formula & functional & ΔE vs. initial structure [eV] \\
\hline
Si: the Si(001) surface with 1 C, 1 Ge and 1 H added, structure ce3a70 & PBEsol & -0.42 \\